Computed values

[r2SCAN+rVV10] Cs2ZnCrS4 (Fddd): absolute value of eQV_zz/h at the zinc nucleus = 7.50 MHz, Zn NQR frequency ν_NQR (highest line) = 2.23 MHz, Cr-site Vzz = 0.26 ×10²¹ V/m², asymmetry parameter η of the Cr EFG tensor = 0.02, absolute value of eQV_zz/h at the chromium nucleus = 0.929 MHz, Cr NQR frequency ν_NQR (highest line) = 0.464 MHz
[r2SCAN+rVV10] ZnSrBaAs2 (Cmc2_1, no. 36): absolute value of eQV_zz/h at the strontium nucleus = 26.6 MHz, Sr NQR frequency ν_NQR (highest line) = 4.43 MHz, Zn-site Vzz = -2.69 ×10²¹ V/m², asymmetry parameter η of the Zn EFG tensor = 0.54, absolute value of eQV_zz/h at the zinc nucleus = 7.94 MHz, Zn NQR frequency ν_NQR (highest line) = 2.27 MHz
[r2SCAN] PtNi2Co (P4/mmm, no. 123): absolute value of eQV_zz/h at the nickel nucleus = 6.17 MHz, Ni NQR frequency ν_NQR (highest line) = 3.33 MHz
[r2SCAN+rVV10] InBa2O3I (P4/nmm, no. 129): absolute value of eQV_zz/h at the iodine nucleus = 163 MHz, I NQR frequency ν_NQR (highest line) = 48.9 MHz
[r2SCAN] ZrFe3Ge2 (P63/mmc): absolute value of eQV_zz/h at the germanium nucleus = 17.5 MHz, Ge NQR frequency ν_NQR (highest line) = 2.92 MHz
[r2SCAN] AlGa2Zr2 (P4/mbm, no. 127): absolute value of eQV_zz/h at the gallium nucleus = 20.8 MHz, Ga NQR frequency ν_NQR (highest line) = 10.7 MHz, Al-site Vzz = -0.32 ×10²¹ V/m², asymmetry parameter η of the Al EFG tensor = 0.00, absolute value of eQV_zz/h at the aluminum nucleus = 1.13 MHz, Al NQR frequency ν_NQR (highest line) = 0.338 MHz
[r2SCAN] Fe14MoGe (Cmmm, no. 65): absolute value of eQV_zz/h at the germanium nucleus = 14.2 MHz, Ge NQR frequency ν_NQR (highest line) = 2.16 MHz
[r2SCAN] CuGeSiP3 (Cm, no. 8): absolute value of eQV_zz/h at the germanium nucleus = 21.7 MHz, Ge NQR frequency ν_NQR (highest line) = 3.62 MHz, Si-site Vzz = -2.23 ×10²¹ V/m², asymmetry parameter η of the Si EFG tensor = 0.06
[r2SCAN] InAu8Pd2 (C2/m, no. 12): absolute value of eQV_zz/h at the indium nucleus = 18.8 MHz, In NQR frequency ν_NQR (highest line) = 2.95 MHz
[r2SCAN+rVV10] La4GeBiN (Cmcm, no. 63): absolute value of eQV_zz/h at the bismuth nucleus = 110 MHz, Bi NQR frequency ν_NQR (highest line) = 18.3 MHz, N-site Vzz = 2.76 ×10²¹ V/m², asymmetry parameter η of the N EFG tensor = 0.13, absolute value of eQV_zz/h at the nitrogen nucleus = 1.36 MHz, N NQR frequency ν_NQR (highest line) = 1.07 MHz
[r2SCAN+U] ZnVO3 (Pnma): absolute value of eQV_zz/h at the vanadium nucleus = 1.95 MHz, V NQR frequency ν_NQR (highest line) = 0.402 MHz
[r2SCAN] Y2MgZrN (P4/mmm): absolute value of eQV_zz/h at the nitrogen nucleus = 0.546 MHz, N NQR frequency ν_NQR (highest line) = 0.410 MHz